Computed values

## amorphous HfO2 with 6.7 OH per nm², C atom (bonded to 3 H and N; one of 2 alike) of intact adsorbed SiH3(NMe2), coverage 0.84 per nm²
r²SCAN ΔSCF on r²SCAN+rVV10 geometries results
remark: its lab check passed, but had no case like this; one small patch, and a learned potential made the glass
C 1s binding energy (referenced to the vacuum level of the adsorbate-free surface, calibrated to one measured line): 290.48 eV

## OCH$_3$-terminated α-cristobalite SiO$_2$(101) (4.9 OCH$_3$/nm²), surface C atom (bonded to 3 H, and to C of the adsorbate; 0.4 Å above the adsorbate-free surface's top heavy atom) beside reacted AlMe2Cl (split into CH3AlCl (on O) and C2H6 (with CH3 from the slab, with no bond to the surface)), coverage 0.61 per nm²
r²SCAN ΔSCF on r²SCAN+rVV10 geometries results
remark: its lab check passed, but had no case like this; other products may be lower
C 1s binding energy (referenced to the vacuum level of the adsorbate-free surface, calibrated to one measured line): 288.72 eV

## hydroxylated α-Al2O3(0001), with 15.3 bridging OH per nm², C atom (in a molecule with no bond to the surface; bonded to H, 2 C and Ru; one of 8 alike) of intact adsorbed Ru(EtCp)2, coverage 0.73 per nm²
r²SCAN ΔSCF on r²SCAN+rVV10 geometries results
remark: its lab check passed, but had no case like this
C 1s binding energy (referenced to the vacuum level of the adsorbate-free surface, calibrated to one measured line): 288.88 eV

## amorphous Si3N4 with 4.3 NH2 and 4.3 NH per nm², C atom (in a molecule with no bond to the surface; bonded to 2 H, O and C) of intact adsorbed EtOH, coverage 0.86 per nm²
PBEsol ΔSCF on r²SCAN+rVV10 geometries results
remark: its lab check passed, but had no case like this; one small patch, and a learned potential made the glass; the surface is metastable, as it has a lower form
C 1s binding energy (referenced to the vacuum level of the adsorbate-free surface, calibrated to one measured line): 290.79 eV

## 0.25 ML O(hcp)/Ru(0001)-(2×2), C atom (bonded to 2 H and 2 C) of intact adsorbed Si(nPr)(OMe)3, coverage 0.57 per nm²
PBEsol ΔSCF on r²SCAN+rVV10 geometries results
remark: its lab check passed, but had no case like this
C 1s core-level binding energy relative to E$_F$ (calibrated against one experimental peak): 284.56 eV

## clean Cu(111), C atom (bonded to 3 H and C; one of 4 alike) of intact adsorbed (di-sec-butylamino)silane, coverage 1.14 per nm²
RPBE ΔSCF on r²SCAN+rVV10 geometries results
remark: its lab check passed, but had no case like this; the hole is probably overscreened in this small cell
C 1s core-level binding energy relative to E$_F$ (calibrated against one experimental peak): 285.12 eV